Ni(C2H7O7P2)(H2O)5⁺ (aq) (octahedral, triplet, ligand bound by 1 phosphoryl O, protonated at alcohol O and phosphoryl O ×3; ligand, in any protonation state: 1-hydroxyethane-1,1-diphosphonate) was studied in B3LYP-D4/C-PCM with 12 explicit outer waters, where its avg. d(Ni–O_phosphoryl) equals 2.035 Å, its d_avg(Ni–OH₂) equals 2.107 Å, its number of hydrogen bonds donated to outer-sphere water molecules equals 11 and its number of hydrogen bonds accepted from outer-sphere water molecules equals 7. The reaction H(surface) + 1/2 Br2(g) → Br(surface) + 1/2 H2(g) on Si0.5Ge0.5(100)-(2×1) with one H per dimer atom, after substituting Br for 3.3 H per nm² (A = 1.23 nm² per surface cell) was studied in rev-vdW-DF2//r2SCAN+rVV10 (remark: r2SCAN+rVV10 missed its lab check on metals; one random arrangement of the alloy), where its mean differential reaction energy over the range from zero to this coverage equals -1.36 eV. W-O bond breaking by OH⁻(aq) in WO3 modeled as a WO2(OH)-OWO2OH cluster (with 6 extra water molecules treated explicitly, 1 mol L⁻¹ etchant, via hydrolysis) was studied in LC-ωPBE-D3(BJ)/SMD//B3LYP-D4 (remark: this method missed its lab check; includes the metal's uptake of water; the metal may hold too few waters; forms with a further bridge, which can be much lower, were left out), where its Gibbs energy change ΔG for forming the prereaction complex from the separated reactants at 25 °C equals -101.8 kJ/mol, its free energy barrier to W–O bond breaking measured from the isolated reactants at 25 °C equals -84.6 kJ/mol and its relative free energy of the product complex (PC) at 25 °C, with the sum of the isolated reactants set to zero equals -91.5 kJ/mol. the gas-phase DI channel e⁻ + GeH(OH) → 2e⁻ + Ge(OH)⁺ + H was studied in r2SCAN-D4//ωB97X-D3(BJ) (remark: not checked against measurements), where its thermochemical onset at 0 K equals 9.77 eV. The Al self-interstitial in scandium trialuminide (Al3Sc) in Pm-3m (most favourable hollow-site position identified, excluding dumbbell configurations) was studied in r2SCAN + dilute-defect thermodynamics (remark: not checked against measurements), where its E_f^eff (300 °C, stoichiometric) equals 3.09 eV, its Arrhenius formation energy at 300 °C in Al-rich material (0.2 at.% excess Al) equals 2.66 eV and its Arrhenius formation energy at 300 °C in Sc-rich material (0.2 at.% excess Sc) equals 3.53 eV. the gas-phase reaction Cr(PF3)4 → Cr(PF3)3 + PF3 was studied in ωB97M(2)//PBE0-D3(BJ) (remark: this method missed its lab check; far from the other functionals; a ground state's spin is unsure), where its BDE_298 equals 238.3 kJ/mol. the dissociation of adsorbed CHNH into adsorbed CH and NH on Si-terminated ZrSi2(021) (lattice parameters c < a < b) was studied in harmonic transition-state theory on rev-vdW-DF2 (remark: this method missed its lab check on barriers), where its log10 of the forward rate coefficient in s⁻¹ at 200 °C equals 5.4, its log10 of the forward rate coefficient in s⁻¹ at 300 °C equals 6.7, its log10 of the forward rate coefficient in s⁻¹ at 400 °C equals 7.6 and its log10 of the reverse rate constant in s⁻¹ at 300 °C, per site at unit coverages equals -4.9. SrNi2Ge2 in I4/mmm (r2SCAN structure) was studied in HSE06 + Boltzmann transport with a constant mean free path (remark: the same calculation in r2SCAN missed its lab check), where its Hall carrier density at 295 K from the absolute value of the average Hall coefficient equals 25.2 ×10²² cm⁻³ and its μH/λ at 295 K (mean free path λ in nm) equals 0.235 cm2/V·s. Within rev-vdW-DF2, Ni(CH3CH(CH3)NCHCNCH(CH3)CH3) adsorbed on Si-terminated NiSi2(111) is found to have an intramolecular Ni–N bond length of the adsorbed species of 1.96 Å. P replacing one Si atom near the interface of the SiO2/Si(001) stack after H addition (at a depth of 3.7 Å in the Si from interface 1) was studied in TASK (remark: one site in one model; shallow levels aren't counted), where its stable charge q for EV ≤ EF ≤ EC of Si equals 0.00 e. A complex of Mg replacing Zn and the O self-interstitial in IGZO (InGaZnO4) in P2/m (ordered cation distribution, stable (not metastable) configuration for each charge state) was studied in HSE (remark: the supercell may bias an open shell's anisotropy; not checked against measurements), where its min eig(Pij), elastic dipole tensor, q = +1, EF − E_VBM = 0 (positive for expansion) equals 8.6 eV, its intermediate principal value of the elastic dipole tensor (positive = expansive) for charge state +1, Fermi level at the VBM equals 9.3 eV and its P_max(q = +1, EF = E_VBM), largest eigenvalue of the elastic dipole tensor (positive = expansion) equals 14.6 eV. the gas-phase dissociation ZnH(SiMe3)⁻ → ZnH + SiMe3⁻ was studied in ωB97M-V//ωB97X-D3(BJ) (remark: not checked against measurements; the ion is at best metastable), where its energy of dissociation at 0 K equals 1.84 eV. Within r²SCAN, C at the Σ13 (510)[001] symmetric tilt grain boundary in bcc Mo (areal solute density 1/0.76 nm⁻²) (remark: not checked against measurements) is found to have an energy change on moving the solute from an interstitial site in bulk Mo to its most stable site on either fracture surface of -2.94 eV. Within HSE06 on r2SCAN geometries, a Ga atom (neighbours O at 1.85, 1.87 and 1.91 Å; nearest metal Ga at 2.93 Å; 1.68 Å from the defect) with the most spin in its sphere at an O vacancy (charge +1; the missing O was bonded to 3 Ga; nearest metals Ga at 1.7 Å, Ga at 2.1 Å, Ga at 2.4 Å, Ga at 2.6 Å and Ga at 3.3 Å) in amorphous form of Ga2O3 (remark: a learned potential made the glass; this form is never the stable one in HSE06) is found to have a Ns↑ − Ns↓ in the atom's PAW sphere of 0.153 electrons, a p-orbital spin population in the atom's PAW sphere of 0.129 electrons and a spin-up minus spin-down d occupation in the atom's PAW sphere of 0.007 electrons. ScRh3C in Pm-3m (relaxed using the r2SCAN functional) was studied in r2SCAN + spin-orbit coupling + Boltzmann transport with a constant mean free path (remark: the same calculation in r2SCAN missed its lab check; its Fermi surface is small, so slight doping could change this greatly), where its Hall carrier density at 295 K from the absolute value of the average Hall coefficient equals 0.428 ×10²² cm⁻³ and its μH/λ at 295 K (mean free path λ in nm) equals 0.662 cm2/V·s. Within LAK + Landauer transport, B substituting for Si at the (110) twin boundary in MnP-type NiSi (2.94 solute atoms per nm²) (remark: the same calculation in r2SCAN missed its lab check on pure metals' clean boundaries; may not be converged) is found to have an increase in resistance-area product over the clean boundary of 0.1 fΩ m², a RA of 1.28 fΩ m², a mean probability of electron backscattering at the interface of 43.5 % and a specific Landauer conductance (per unit area) of 0.3390 ×10¹⁵ S/m². A complex of F replacing O and a Zn vacancy in zinc oxide (ZnO) (charge +1, spin 1, about Cs symmetry, nucleus: O with 3 Zn at 2.00 to 2.02 Å, with the most spin, mean of 2 alike) was studied in r2SCAN on HSE06 geometries, where its e²qQ/h for ¹⁷O equals -6.72 MHz and its ∫(ρ↑ − ρ↓) dV over the atom's Voronoi cell equals 0.564 electrons. An O atom (bonded to 1 Ga and 2 Zn; to 1 In, 1 Ga and 1 Zn without the defect; 3.57 Å from the defect) at interstitial H (charge +1; as a hydroxyl; nearest metals In at 2.5 Å, Zn at 2.5 Å, Zn at 2.5 Å, Zn at 2.7 Å and In at 2.8 Å) in amorphous In-Ga-Zn oxide (In:Ga:Zn = 1:1:4) was studied in r²SCAN (remark: such values missed their lab check; a learned potential made the glass; includes a lasting rearrangement of the glass), where its ¹⁷O C_Q equals 3.98 MHz and its ηQ equals 0.59. Within r2SCAN-D4/SMD//B3LYP-D4, the aqueous cleavage of the Si-N bond of Si(NH2)-NH at a corner of the cage Si4(NH)6, whose other corners bear H (a cluster model of silicon nitride) by water (pure water, 3 explicit water molecules added, via the associative pathway) (remark: this method missed its lab check) is found to have a Gibbs energy change ΔG for forming the prereaction complex from the separated reactants at 25 °C of 2.2 kJ/mol, a ΔG at 25 °C from the separated reactants to the first transition state (Si–O bond formation with hydrogen transfer) of 68.4 kJ/mol, a free energy ΔG of the reaction intermediate referenced to infinitely separated reactants (adduct, 25 °C) of 25.8 kJ/mol, a ΔG(isolated reactants → transition state 2) for cleavage of the Si–N bond at 25 °C of 33.9 kJ/mol and a relative free energy of the product complex (PC) at 25 °C, with the sum of the isolated reactants set to zero of -100.2 kJ/mol. a single Cu adatom on Cu(100) under 3% of biaxial tension was studied in transition-state theory on r2SCAN+rVV10 (remark: not checked against measurements), where its per-path rate constant for hopping in the lowest-barrier direction at 25 °C equals 9.8 s⁻¹, its per-path rate constant for hopping in the lowest-barrier direction at 100 °C equals 2100 s⁻¹, its per-path rate constant for hopping in the lowest-barrier direction at 250 °C equals 960000 s⁻¹ and its per-path rate constant for hopping in the lowest-barrier direction at 400 °C equals 2.9e+07 s⁻¹. A struck C lattice atom in carbon (C) in Fd-3m (E_PKA = 42.8 eV, one run, T = 0 K, 184 atoms, CN = 4 (C), initial velocity along [-1 -0.32 -0.49], 54° off the PKA→bonded neighbor vector, impact parameter b = 0.4 Å to C 2.9 Å ahead) was studied in RPBE on r2SCAN geometries (remark: not checked against measurements), where its trajectory maximum of E_pot − E_pot(perfect crystal) equals 34.16 eV. C2H6 adsorbed on bare monoclinic HfO2(-111) (coverage 0.76 per nm², intact) was studied in RPBE-D3//r2SCAN+rVV10, where its electronic adsorption energy ΔE_ads, exothermic negative equals -0.33 eV. N(CH3)2* on N/Ti-terminated TiN(100) (lateral cell area: 1.07 nm²) was studied in rev-vdW-DF2 (remark: not checked against measurements; the surface itself rearranges; a forced packing, past saturation), where its Ē_f per adsorbate (θ = 7.5 nm⁻², zero of energy: CH4(g), NH3(g), H2(g)) equals 2.73 eV. Within DD-PBE0, oxygen vacancy in amorphous indium–gallium oxide (In:Ga atomic ratio 1:5) (mean of the samples) (remark: a learned potential made the glass; not checked against measurements) is found to have a migration energy for long-range transport measured from the global-minimum site, charge state +2 of 1.61 eV.